Relaxed structures from a DFT study of N on O's site near the interface of Al2O3 on GaN(0001)

They can include metastable forms and reference structures, such as a clean host or a free molecule. Learned potentials proposed many of the starting structures, and made any amorphous part.

A periodic cell (Al52Ga75H4N76O78, charge -1), relaxed in r2SCAN:
285
Lattice="11.4785 0 0 -0.4415 11.47 0 -0.3313 -0.3754 23.6772" pbc="T T T"
N 7.884 5.502 0.047
N 0.825 10.086 0.001
N 8.762 2.461 0.115
N 2.545 4.01 0.097
N 10.974 4.795 0.107
N 6.991 8.556 0.148
N 3.924 9.366 0.125
N 6.565 0.178 0.228
N 0.362 1.693 0.19
N 4.773 6.269 0.173
N 1.708 7.065 0.238
N 10.072 7.838 0.275
N 9.19 10.884 0.275
Ga 5.186 1.49 0.678
Ga 2.182 2.199 0.71
Ga 7.379 3.744 0.678
Ga 2.573 10.621 0.71
Ga 8.33 0.728 0.838
Ga 10.499 3.018 0.756
Ga 4.333 4.476 0.755
Ga 1.24 5.251 0.792
Ga 9.602 6.011 0.79
Ga 6.578 6.755 0.769
Ga 3.505 7.589 0.79
Ga 0.37 8.367 0.809
Ga 5.678 9.827 0.791
Ga 11.005 11.333 0.775
Ga 8.71 9.082 0.874
N 5.209 1.447 2.671
N 2.133 2.207 2.682
N 10.524 2.978 2.716
N 7.418 3.733 2.683
N 4.327 4.496 2.722
N 1.246 5.27 2.74
N 9.634 6.021 2.748
N 6.551 6.792 2.733
N 3.457 7.571 2.74
N 5.666 9.858 2.743
N 2.564 10.624 2.693
N 10.979 11.378 2.729
N 8.312 0.693 2.771
N 0.376 8.336 2.755
N 8.745 9.094 2.802
Ga 3.453 0.935 3.336
Ga 5.661 3.22 3.335
Ga 6.53 0.185 3.358
Ga 0.373 1.7 3.353
Ga 8.749 2.487 3.365
Ga 2.567 3.983 3.359
Ga 10.962 4.755 3.382
Ga 7.863 5.505 3.357
Ga 4.78 6.282 3.351
Ga 1.694 7.052 3.382
Ga 10.082 7.808 3.381
Ga 6.974 8.576 3.394
Ga 3.889 9.362 3.36
Ga 0.821 10.116 3.39
Ga 9.205 10.887 3.388
N 6.536 0.182 5.314
N 3.442 0.937 5.303
N 0.365 1.695 5.317
N 8.759 2.471 5.327
N 5.66 3.227 5.3
N 2.556 3.986 5.322
N 10.96 4.751 5.34
N 7.867 5.52 5.314
N 4.775 6.294 5.31
N 1.682 7.045 5.337
N 10.081 7.81 5.337
N 6.983 8.592 5.343
N 3.884 9.359 5.318
N 0.804 10.108 5.341
N 9.204 10.883 5.342
Ga 5.204 1.448 5.95
Ga 4.331 4.503 5.927
Ga 6.546 6.799 5.948
Ga -0.069 -0.083 5.991
Ga 8.305 0.681 5.96
Ga 2.122 2.202 5.974
Ga 10.527 2.965 5.98
Ga 7.425 3.74 5.951
Ga 1.242 5.264 5.988
Ga 9.629 6.026 5.965
Ga 3.449 7.571 5.951
Ga 0.363 8.324 5.984
Ga 8.762 9.093 5.97
Ga 5.65 9.871 5.959
Ga 2.564 10.63 5.975
N -0.059 -0.093 7.95
N 8.304 0.669 7.916
N 5.189 1.451 7.901
N 2.112 2.202 7.938
N 10.534 2.954 7.945
N 7.429 3.741 7.902
N 4.325 4.514 7.873
N 9.623 6.023 7.918
N 6.553 6.816 7.895
N 3.439 7.576 7.902
N 0.362 8.315 7.939
N 8.778 9.091 7.923
N 5.643 9.882 7.909
N 2.549 10.63 7.928
N 1.232 5.262 7.962
Ga 8.75 2.453 8.542
Ga 5.647 3.238 8.508
Ga 4.78 6.303 8.495
Ga 6.99 8.619 8.52
Ga 6.523 0.2 8.566
Ga 3.436 0.934 8.593
Ga 0.366 1.671 8.636
Ga 2.585 3.98 8.552
Ga 10.92 4.752 8.587
Ga 7.856 5.531 8.558
Ga 1.691 7.059 8.58
Ga 10.081 7.79 8.587
Ga 3.877 9.363 8.553
Ga 0.806 10.085 8.617
Ga 9.208 10.88 8.578
N 5.641 3.262 10.432
N 4.788 6.325 10.417
N 6.494 0.243 10.517
N 8.749 2.454 10.48
N 2.61 3.978 10.514
N 7.825 5.538 10.518
N 10.082 7.757 10.541
N 6.998 8.669 10.452
N 3.862 9.372 10.495
N 9.227 10.888 10.523
N 3.409 0.931 10.55
N 0.361 1.641 10.634
N 10.889 4.75 10.565
N 1.706 7.034 10.561
N 0.814 10.023 10.58
Ga 1.238 5.224 11.021
Ga 10.485 2.931 11.145
Ga 7.402 3.725 11.051
Ga 4.386 4.563 11.089
Ga 6.518 6.87 11.077
Ga 3.495 7.582 11.113
Ga 8.783 9.111 11.097
Ga 5.639 9.916 11.09
Ga 8.291 0.67 11.179
Ga 5.16 1.528 11.181
Ga 2.137 2.22 11.232
Ga 2.549 10.617 11.221
Ga 9.542 6.027 11.284
Ga 0.35 8.242 11.264
Ga -0.502 11.274 11.3
H 8.328 0.618 12.712
O 6.574 7.389 12.835
O 4.806 1.972 12.936
O 7.325 3.389 12.874
O 4.757 4.798 12.93
O 1.148 5.056 12.857
O 3.841 7.479 12.92
O 9.076 8.96 12.921
O 5.315 9.958 12.906
O 1.833 2.476 13.073
O 10.397 3.019 13.075
O 9.025 6.138 13.131
O -0.25 10.718 13.088
O 2.559 10.847 13.105
O 0.238 7.865 13.168
Al 5.598 3.336 13.747
Al 8.13 7.679 13.667
Al 0.499 3.623 13.802
Al 5.272 8.343 13.845
Al 8.729 2.908 13.883
Al 3.977 6.048 13.984
Al 0.851 6.4 13.97
Al 4.153 10.835 13.979
Al 10.574 9.2 14.087
Al 1.121 11.168 14.305
Al 2.811 2.43 14.581
O 8.645 1.338 14.749
O -0.303 5.233 14.801
Al 9.325 5.748 14.92
O 2.392 6.226 14.864
O 6.965 8.616 14.861
O 5.514 0.458 15.008
O 4.094 3.637 15.003
O 4.205 9.378 15.023
O 5.093 6.843 15.063
O 9.676 7.626 15.101
O 0.385 0.81 15.159
O 3.009 0.768 15.247
O 6.64 2.984 15.22
O 8.991 4.009 15.188
O 0.708 9.671 15.233
O 9.429 10.237 15.203
Al 10.118 0.487 15.377
O 1.312 3.168 15.397
Al 7.009 1.17 15.583
O 7.516 5.934 15.612
Al 7.963 9.624 15.962
Al 6.505 7.312 16.139
Al 7.467 4.221 16.292
Al 4.499 0.828 16.515
Al -0.233 4.952 16.598
O 7.261 11.094 16.555
Al 0.588 1.941 16.653
Al 4.349 3.976 16.739
Al 2.334 6.482 16.66
Al 3.985 9.103 16.735
O 10.306 1.343 16.89
O 9.683 5.795 16.923
Al 1.003 9.239 16.925
Al 9.664 7.592 17.048
O 0.681 6.279 17.066
O 7.998 8.245 17.079
O 6.154 1.445 17.196
N 2.491 8.182 17.231
O 3.824 2.369 17.273
O 5.934 4.539 17.365
O 5.362 8.064 17.36
O 10.774 8.939 17.422
O -0.14 3.469 17.52
O 3.239 5.172 17.465
O 4.006 10.764 17.482
O 8.494 3.802 17.776
Al 9.586 2.462 18.035
Al 7.154 0.376 18.076
O 1.485 1.458 18.154
O 1.551 10.057 18.496
Al 9.073 5.352 18.697
O 8.479 1.211 18.777
Al 3.311 2.349 18.962
O 9.717 7.169 18.965
Al 5.098 7.695 19.069
Al 10.307 9.357 19.104
Al 5.903 4.657 19.193
Al 1.518 0.074 19.283
Al 2.023 8.422 19.333
O 8.689 10.13 19.329
O 5.929 10.825 19.274
Al 0.313 3.441 19.406
O 2.132 3.669 19.376
Al 2.95 5.306 19.396
O 4.672 6.028 19.444
Al 4.104 10.702 19.376
O -0.635 11.062 19.38
O 10.546 2.193 19.549
O 10.703 4.921 19.488
O 1.703 6.583 19.531
O 3.84 8.873 19.523
O 3.416 0.668 19.627
Al 9.836 0.514 19.694
O 4.812 3.298 19.667
O 7.546 5.204 19.709
Al -0.14 6.654 19.769
O 6.539 8.095 19.936
Al 7.127 9.697 19.863
O 0.153 8.496 19.964
O 1.593 -0.216 21.178
O 0.554 3.598 21.337
O 3.085 5.114 21.327
O 4.007 10.678 21.348
O 9.312 0.624 21.428
O 6.737 2.093 21.356
O 2.057 8.661 21.361
O 5.83 4.771 21.55
O 10.821 6.329 21.538
O 3.442 2.308 21.596
Al 5.25 2.956 21.561
O 8.972 3.858 21.59
Al 7.622 5.13 21.646
O 7.277 9.751 21.636
Al 3.194 0.486 21.698
O 8.053 6.914 21.727
O 4.87 7.637 21.749
O 10.069 9.254 21.695
Al 0.541 9.577 21.678
Al 8.355 2.136 21.901
Al 2.253 3.643 21.883
Al 10.626 4.531 21.88
Al 6.662 8.064 21.878
Al 3.67 9.004 21.899
Al 4.505 5.902 21.983
Al 9.667 7.525 22.118
Al 8.805 10.464 22.132
H 0.025 1.3 22.845
H 6.255 -0.217 22.883
H 1.37 6.718 22.893
N 3.118 0.525 23.672
N 5.286 2.873 23.671

A periodic cell (Al52Ga75H4N76O78, charge +1), relaxed in r2SCAN:
285
Lattice="11.4785 0 0 -0.4415 11.47 0 -0.3313 -0.3754 23.6772" pbc="T T T"
N 3.43 0.887 0.015
N 7.875 5.492 0.043
N 0.81 10.086 0.038
N 8.755 2.449 0.106
N 2.536 3.999 0.082
N 10.964 4.782 0.132
N 6.551 0.17 0.238
N 0.347 1.686 0.201
N 4.762 6.261 0.188
N 6.975 8.553 0.156
N 3.919 9.364 0.196
N 1.695 7.058 0.26
N 10.055 7.833 0.299
N 9.175 10.885 0.28
Ga 5.178 1.482 0.7
Ga 2.16 2.199 0.73
Ga 7.371 3.732 0.684
Ga 10.483 3.005 0.782
Ga 4.321 4.463 0.764
Ga 1.235 5.239 0.813
Ga 9.586 6.002 0.815
Ga 6.57 6.749 0.787
Ga 3.49 7.571 0.832
Ga 0.352 8.354 0.843
Ga 5.682 9.825 0.84
Ga 2.555 10.617 0.769
Ga 10.98 11.336 0.81
Ga 8.314 0.725 0.854
Ga 8.694 9.084 0.895
N 5.186 1.44 2.675
N 2.111 2.2 2.688
N 10.5 2.969 2.728
N 7.396 3.725 2.677
N 4.307 4.484 2.72
N 1.228 5.259 2.749
N 6.532 6.784 2.74
N 2.541 10.618 2.721
N 10.955 11.372 2.747
N 8.289 0.689 2.778
N 9.611 6.012 2.759
N 3.437 7.56 2.763
N 0.354 8.328 2.773
N 8.722 9.089 2.813
N 5.649 9.853 2.77
Ga 5.641 3.213 3.346
Ga 6.509 0.182 3.377
Ga 3.431 0.933 3.355
Ga 0.35 1.695 3.371
Ga 8.724 2.481 3.379
Ga 2.548 3.975 3.374
Ga 10.94 4.746 3.394
Ga 7.839 5.494 3.371
Ga 4.762 6.269 3.366
Ga 1.672 7.04 3.401
Ga 10.056 7.8 3.398
Ga 6.955 8.565 3.416
Ga 3.87 9.353 3.384
Ga 0.793 10.108 3.412
Ga 9.177 10.882 3.406
N 6.505 0.177 5.323
N 3.414 0.93 5.31
N 0.334 1.688 5.324
N 8.725 2.466 5.333
N 5.632 3.218 5.302
N 2.529 3.977 5.329
N 10.93 4.743 5.344
N 7.834 5.509 5.321
N 4.747 6.282 5.317
N 1.652 7.035 5.344
N 10.048 7.801 5.345
N 3.856 9.35 5.33
N 6.951 8.582 5.354
N 0.771 10.099 5.35
N 9.168 10.877 5.351
Ga 4.305 4.493 5.936
Ga 11.375 -0.092 5.992
Ga 8.272 0.677 5.971
Ga 5.175 1.442 5.958
Ga 2.092 2.193 5.979
Ga 10.492 2.959 5.983
Ga 7.391 3.731 5.966
Ga 1.21 5.254 5.99
Ga 9.596 6.016 5.97
Ga 6.516 6.79 5.958
Ga 3.419 7.56 5.955
Ga 0.331 8.312 5.988
Ga 8.728 9.086 5.977
Ga 5.621 9.867 5.969
Ga 2.532 10.622 5.978
N -0.103 -0.106 7.944
N 8.262 0.667 7.923
N 5.153 1.446 7.905
N 2.075 2.189 7.939
N 10.49 2.949 7.943
N 7.385 3.732 7.918
N 4.294 4.503 7.88
N 9.58 6.01 7.92
N 6.514 6.809 7.902
N 3.403 7.566 7.901
N 0.322 8.301 7.939
N 8.732 9.084 7.924
N 5.605 9.883 7.916
N 2.509 10.619 7.924
N 1.192 5.251 7.959
Ga 8.711 2.447 8.55
Ga 5.607 3.224 8.524
Ga 2.548 3.972 8.535
Ga 4.741 6.294 8.493
Ga 6.944 8.613 8.521
Ga 3.838 9.354 8.543
Ga 6.483 0.201 8.575
Ga 3.404 0.917 8.58
Ga 0.318 1.661 8.61
Ga 10.881 4.744 8.582
Ga 7.814 5.523 8.562
Ga 1.654 7.045 8.57
Ga 10.035 7.782 8.571
Ga 0.764 10.074 8.601
Ga 9.162 10.874 8.569
N 4.739 6.316 10.417
N 6.444 0.26 10.532
N 3.373 0.905 10.54
N 8.708 2.45 10.491
N 5.592 3.242 10.463
N 2.571 3.966 10.495
N 7.771 5.531 10.526
N 10.023 7.751 10.52
N 6.936 8.667 10.456
N 3.817 9.366 10.482
N 9.168 10.882 10.513
N 0.302 1.626 10.6
N 10.847 4.744 10.567
N 1.667 7.015 10.554
N 0.763 10.008 10.563
Ga 1.199 5.205 11.005
Ga 2.083 2.193 11.141
Ga 10.447 2.924 11.136
Ga 7.361 3.716 11.056
Ga 4.339 4.558 11.075
Ga 6.463 6.869 11.07
Ga 3.45 7.583 11.092
Ga 8.725 9.104 11.066
Ga 5.583 9.931 11.084
Ga 8.246 0.666 11.19
Ga 5.09 1.52 11.201
Ga 0.298 8.219 11.216
Ga 2.497 10.591 11.201
Ga 9.497 6.025 11.26
Ga -0.557 11.263 11.256
H 8.299 0.607 12.724
O 6.484 7.389 12.842
O 7.293 3.348 12.885
O 4.758 4.802 12.919
O 1.142 4.987 12.852
O 3.813 7.521 12.909
O 8.985 8.94 12.9
O 5.236 10.044 12.892
O 4.657 1.988 13.016
O 1.834 2.379 12.977
O -0.345 10.691 13.049
O 10.407 2.996 13.089
O 8.956 6.134 13.117
O 0.138 7.779 13.093
O 2.479 10.8 13.09
Al 8.043 7.664 13.649
Al 0.574 3.504 13.742
Al 5.602 3.349 13.765
Al 5.217 8.434 13.807
Al 8.734 2.915 13.889
Al 3.997 6.077 13.928
Al 0.832 6.364 13.904
Al 10.465 9.173 14
Al 4.072 10.969 14.006
Al 1.039 11.019 14.24
Al 2.989 2.324 14.355
O 8.675 1.354 14.765
O -0.31 5.301 14.844
O 2.4 6.243 14.8
O 6.903 8.636 14.849
Al 9.317 5.754 14.86
O 5.6 0.471 15.03
O 4.126 3.621 14.994
O 4.218 9.46 15.002
O 5.01 6.868 15.112
O 9.563 7.624 15.1
O 0.558 9.456 15.081
O 0.469 0.692 15.201
O 3.178 0.7 15.168
O 6.65 2.998 15.24
O 8.959 4.053 15.178
O 9.382 10.262 15.172
O 1.434 3.077 15.274
Al 10.171 0.503 15.358
Al 7.06 1.203 15.607
O 7.504 5.971 15.679
Al 7.912 9.666 15.916
Al 6.445 7.34 16.131
Al 7.452 4.243 16.295
Al 4.55 0.886 16.511
Al 2.468 6.551 16.549
Al 0.691 2.017 16.577
Al -0.169 5.174 16.626
Al 0.693 8.623 16.605
O 7.26 11.115 16.588
Al 4.323 3.981 16.715
Al 4.128 9.289 16.703
O 10.379 1.554 16.77
O 0.703 6.713 16.793
O 9.718 5.865 17.029
Al 9.467 7.622 17.008
N 2.585 8.381 16.961
O 7.873 8.315 17.096
O 6.19 1.489 17.234
O 3.84 2.383 17.299
O 5.904 4.543 17.376
O 3.172 5.202 17.43
O 5.331 8.119 17.377
O 10.605 8.919 17.369
O 0.135 3.677 17.477
O 4.008 10.84 17.551
O 8.517 3.816 17.776
Al 9.565 2.447 18.014
Al 7.159 0.39 18.101
O 1.519 1.435 18.089
O 1.71 8.989 18.061
O 8.551 1.169 18.749
Al 9.053 5.342 18.72
Al 3.381 2.341 18.995
O 9.699 7.28 19.077
Al 5.084 7.701 19.077
Al 10.278 9.241 19.096
Al 5.903 4.652 19.202
O -0.53 10.969 19.226
O 5.948 10.822 19.302
Al 1.481 0.251 19.359
O 10.648 2.17 19.443
Al 0.343 3.507 19.354
O 2.177 3.638 19.395
Al 2.961 5.272 19.404
O 4.65 6.026 19.408
O 8.74 10.141 19.381
Al 4.138 10.684 19.438
O 10.691 4.964 19.456
O 1.646 6.519 19.494
O 3.764 8.84 19.517
O 3.338 0.587 19.601
Al 9.918 0.461 19.652
O 4.841 3.274 19.691
O 7.54 5.214 19.712
Al 2 8.267 19.712
Al -0.213 6.66 19.849
O 6.519 8.105 19.943
Al 7.16 9.688 19.872
O 0.199 8.538 20.033
O 1.57 -0.242 21.171
O 6.758 2.075 21.339
O 0.549 3.635 21.3
O 3.083 5.122 21.318
O 9.388 0.628 21.391
O 3.979 10.654 21.363
O 5.823 4.772 21.54
O 2.058 8.624 21.499
O 3.426 2.271 21.556
Al 5.275 2.939 21.594
O 8.982 3.852 21.573
O 10.805 6.325 21.577
O 7.284 9.754 21.64
Al 7.617 5.127 21.674
O 8.035 6.915 21.731
O 10.068 9.251 21.72
Al 3.175 0.468 21.771
O 4.85 7.637 21.752
Al 0.494 9.579 21.776
Al 8.376 2.122 21.898
Al 2.247 3.637 21.873
Al 10.623 4.514 21.935
Al 6.653 8.07 21.901
Al 4.501 5.892 22.016
Al 3.69 9.004 22.025
Al 8.806 10.478 22.142
Al 9.636 7.524 22.157
H 6.253 -0.229 22.895
H -0.008 1.293 22.857
H 1.36 6.707 22.917
N 5.274 2.861 23.653

A periodic cell (Al52Ga75H4N76O78, net moment 1 μB), relaxed in r2SCAN:
285
Lattice="11.4785 0 0 -0.4415 11.47 0 -0.3313 -0.3754 23.6772" pbc="T T T"
N 7.854 5.498 0.043
N 0.793 10.085 0.043
N 8.732 2.464 0.127
N 2.52 4.008 0.06
N 10.949 4.786 0.122
N 6.534 0.171 0.239
N 0.332 1.688 0.192
N 4.742 6.264 0.183
N 6.954 8.549 0.165
N 3.897 9.361 0.193
N 1.678 7.061 0.253
N 10.039 7.83 0.292
N 9.152 10.893 0.289
Ga 5.155 1.485 0.674
Ga 2.155 2.199 0.693
Ga 7.344 3.742 0.682
Ga 4.302 4.463 0.75
Ga 2.54 10.627 0.747
Ga 10.472 3.01 0.773
Ga 1.221 5.239 0.796
Ga 9.569 6.003 0.804
Ga 6.55 6.746 0.783
Ga 3.473 7.571 0.826
Ga 0.336 8.355 0.834
Ga 5.662 9.827 0.831
Ga 10.965 11.335 0.799
Ga 8.295 0.732 0.856
Ga 8.681 9.085 0.885
N 5.181 1.439 2.667
N 2.107 2.2 2.668
N 10.498 2.969 2.724
N 7.389 3.727 2.681
N 4.299 4.485 2.715
N 1.223 5.258 2.741
N 6.525 6.781 2.741
N 2.536 10.618 2.712
N 10.95 11.37 2.742
N 8.283 0.688 2.783
N 9.606 6.01 2.756
N 3.431 7.558 2.762
N 0.348 8.324 2.771
N 8.718 9.086 2.809
N 5.643 9.85 2.768
Ga 3.426 0.933 3.339
Ga 5.634 3.212 3.335
Ga 6.502 0.181 3.369
Ga 0.35 1.693 3.357
Ga 8.721 2.482 3.371
Ga 2.542 3.972 3.361
Ga 10.938 4.746 3.387
Ga 7.835 5.494 3.367
Ga 4.756 6.266 3.362
Ga 1.666 7.038 3.395
Ga 10.053 7.798 3.392
Ga 6.952 8.563 3.408
Ga 3.864 9.352 3.375
Ga 0.79 10.106 3.402
Ga 9.175 10.879 3.397
N 6.513 0.171 5.319
N 3.417 0.926 5.3
N 0.342 1.682 5.316
N 8.735 2.463 5.327
N 5.638 3.216 5.297
N 2.534 3.974 5.323
N 10.937 4.74 5.342
N 7.842 5.506 5.32
N 4.753 6.279 5.318
N 1.658 7.031 5.344
N 10.056 7.796 5.344
N 3.861 9.344 5.327
N 0.777 10.092 5.347
N 9.179 10.868 5.345
N 6.96 8.575 5.352
Ga 5.179 1.438 5.941
Ga 4.31 4.489 5.931
Ga 11.384 -0.096 5.99
Ga 8.287 0.672 5.956
Ga 2.097 2.189 5.972
Ga 10.504 2.953 5.977
Ga 7.401 3.727 5.958
Ga 1.218 5.25 5.989
Ga 9.604 6.012 5.971
Ga 6.524 6.783 5.958
Ga 3.426 7.554 5.954
Ga 0.338 8.307 5.99
Ga 8.738 9.08 5.978
Ga 5.63 9.857 5.959
Ga 2.538 10.617 5.97
N -0.083 -0.113 7.945
N 8.296 0.657 7.907
N 5.168 1.436 7.886
N 2.09 2.183 7.935
N 10.515 2.938 7.938
N 7.409 3.725 7.912
N 4.309 4.497 7.88
N 9.597 6.004 7.921
N 6.533 6.797 7.906
N 3.421 7.556 7.907
N 0.341 8.292 7.945
N 8.753 9.073 7.929
N 5.627 9.865 7.909
N 2.525 10.611 7.918
N 1.21 5.247 7.962
Ga 6.514 0.194 8.53
Ga 8.737 2.437 8.542
Ga 5.63 3.213 8.505
Ga 2.562 3.964 8.537
Ga 4.762 6.286 8.499
Ga 6.969 8.598 8.526
Ga 3.855 9.349 8.534
Ga 3.419 0.912 8.571
Ga 0.339 1.651 8.622
Ga 10.897 4.733 8.58
Ga 7.835 5.514 8.571
Ga 1.674 7.039 8.583
Ga 10.056 7.771 8.589
Ga 0.781 10.066 8.608
Ga 9.187 10.861 8.579
N 5.627 3.222 10.439
N 4.773 6.303 10.432
N 6.5 0.249 10.467
N 3.401 0.899 10.526
N 8.745 2.437 10.48
N 2.592 3.958 10.5
N 7.802 5.519 10.54
N 10.056 7.735 10.538
N 6.966 8.647 10.467
N 3.845 9.364 10.477
N 9.204 10.861 10.525
N 0.337 1.612 10.618
N 10.869 4.728 10.552
N 1.704 7.011 10.577
N 0.788 9.999 10.568
Ga 4.372 4.526 11.048
Ga 1.214 5.196 11.012
Ga 5.62 9.944 11.026
Ga 10.478 2.913 11.146
Ga 7.393 3.696 11.055
Ga 6.502 6.855 11.099
Ga 3.493 7.585 11.095
Ga 8.757 9.086 11.105
Ga 8.281 0.654 11.18
Ga 5.151 1.479 11.15
Ga 2.118 2.183 11.167
Ga 0.326 8.218 11.248
Ga 2.518 10.591 11.204
Ga 9.535 6.004 11.292
Ga -0.525 11.245 11.296
H 8.302 0.594 12.713
O 1.05 4.994 12.842
O 5.309 10.153 12.838
O 7.323 3.302 12.868
O 4.802 4.712 12.902
O 6.535 7.369 12.891
O 3.978 7.556 12.914
O 9.009 8.905 12.927
O 4.827 1.779 12.972
O 1.881 2.418 13.002
O 10.426 2.975 13.091
O 9.043 6.085 13.143
O 0.202 7.809 13.124
O -0.298 10.668 13.085
O 2.502 10.795 13.078
Al 8.124 7.597 13.716
Al 5.335 8.597 13.722
Al 5.631 3.212 13.751
Al 0.564 3.526 13.774
Al 4.103 6.053 13.828
Al 8.749 2.881 13.894
Al 0.854 6.372 13.934
Al 4.103 11.091 13.949
Al 10.513 9.145 14.073
Al 1.081 11.003 14.3
Al 2.88 2.312 14.485
O 2.47 6.17 14.664
O 8.708 1.314 14.769
O -0.216 5.329 14.947
Al 9.386 5.729 14.948
O 6.877 8.598 14.893
O 4.278 9.475 14.943
O 4.169 3.473 14.976
O 5.638 0.449 15.066
O 9.607 7.632 15.079
O 0.49 0.702 15.24
O 3.194 0.662 15.15
O 6.699 2.949 15.221
O 8.994 4.02 15.163
O 0.625 9.488 15.192
O 9.398 10.253 15.166
O 1.423 3.066 15.302
Al 10.201 0.485 15.399
O 4.859 6.581 15.367
O 7.474 5.938 15.542
Al 7.11 1.159 15.627
Al 7.988 9.591 15.978
Al 3.217 6.554 16.23
Al 6.521 7.297 16.187
Al 7.478 4.229 16.253
Al 4.594 0.869 16.521
Al 0.672 2.053 16.647
O 7.3 11.056 16.619
Al 4.369 3.915 16.696
N 2.641 8.219 16.715
Al 4.128 9.282 16.66
O 10.371 1.579 16.797
Al -0.098 5.323 16.751
O 9.631 5.796 16.941
Al 0.823 8.822 16.859
O 0.291 7.029 17.012
Al 9.743 7.609 17.069
O 7.988 8.182 17.068
O 6.229 1.471 17.235
O 3.842 2.342 17.291
O 5.931 4.518 17.344
O 3.223 5.185 17.343
O 5.354 8.108 17.363
O 10.565 9.163 17.418
O 0.206 3.736 17.474
O 4.043 10.823 17.507
O 8.47 3.814 17.769
Al 9.5 2.455 18.023
Al 7.165 0.35 18.113
O 1.534 1.425 18.133
O 1.51 9.788 18.443
Al 9.03 5.379 18.679
O 8.514 1.18 18.777
Al 3.288 2.312 18.973
O 9.674 7.229 18.994
Al 5.074 7.703 19.076
Al 10.259 9.398 19.124
Al 1.553 -0.05 19.162
Al 5.887 4.633 19.17
Al 0.331 3.529 19.34
Al 2.922 5.347 19.337
O 5.915 10.815 19.306
O 10.568 2.266 19.446
O 2.168 3.695 19.374
O 10.696 4.994 19.403
O 4.645 6.022 19.36
O 1.655 6.645 19.426
O 3.733 8.823 19.412
Al 4.104 10.663 19.397
O -0.618 11.091 19.355
O 8.68 10.176 19.455
O 3.388 0.59 19.61
Al 1.915 8.45 19.64
Al 9.889 0.566 19.726
O 4.822 3.264 19.665
O 7.516 5.215 19.701
Al -0.226 6.698 19.791
Al 7.113 9.706 19.918
O 6.495 8.115 19.959
O 0.08 8.521 20.076
O 1.593 -0.303 21.145
O 0.529 3.654 21.286
O 3.045 5.163 21.291
O 3.975 10.612 21.341
O 9.342 0.672 21.447
O 6.73 2.09 21.352
O 3.402 2.288 21.544
Al 5.235 2.945 21.546
O 5.792 4.781 21.537
O 10.77 6.323 21.543
O 2.026 8.626 21.467
O 8.955 3.869 21.58
Al 7.59 5.139 21.645
Al 3.155 0.455 21.68
O 8.011 6.926 21.732
O 4.82 7.639 21.743
O 7.229 9.768 21.682
Al 2.232 3.66 21.832
O 10.025 9.271 21.766
Al 0.471 9.588 21.768
Al 8.338 2.153 21.923
Al 10.603 4.529 21.916
Al 6.622 8.071 21.91
Al 4.468 5.897 22.004
Al 3.645 8.993 22.017
Al 9.623 7.531 22.141
Al 8.767 10.493 22.144
H -0.026 1.29 22.848
H 6.241 -0.238 22.895
H 1.348 6.715 22.91
N 3.089 0.512 23.654
N 5.254 2.866 23.652
